Calculated properties

With r2SCAN, we obtain for an Al substitutional on Si complexed with a F substitutional on O in alpha-quartz SiO2 (charge 0, C1 symmetry, atom: the defect's F, with 1 Si and 1 Al as neighbours) a bond angle Si-F-Al of 142 degrees.